DFT results

RhHo2Si3 (P63/mmc), (10-11) surface plane; DFT (r2SCAN); work function: 3.9 eV
Pd2P (P-62m), (11-21) surface plane; DFT (r2SCAN); surface energy per unit area: 0.7 J/m^2
Zr3Si5/Si interface with 1/3 ML B in plane 2 and a doping concentration of 2.5 × 10²⁰ cm⁻³; DFT-PBE; ideal work of adhesion: 2.75 J/m^2
Pb3Cl2F4 (I4/mmm); DFT (LDA); density: 7.83 g cm⁻³
Sc2NbBN2 (Cmcm); the learned potential PET-MAD, at its own relaxed structure and not DFT's; volume V after geometry optimisation with a machine-learned force field: 11.44 A^3/atom; formation energy from a machine learning potential at its own optimized geometries: -1.694 eV per atom; machine-learned force field energy above the hull of competing phases at MLFF-optimised geometries: 64 meV per atom
Y2O3 (R-3c); hybrid DFT (HSE06); calculated band gap: 6.0 eV; vs lab value: Y2O3 (Ia-3): band gap 5.6 eV (approximate)
Ni2NdCa (Pmma); DFT (r2SCAN) (remark: 4f moments left out); net magnetic moment μ: 0.0 μB per atom
Ir Σ5(310) with Ca; VASP (PBEsol); grain-boundary energy γGB: 0.123 J/m^2; average segregation energy: -2.51 eV per solute; energy of segregation of the least tightly bound solute: -2.51 eV; dilation perpendicular to the boundary plane: 1.14 Å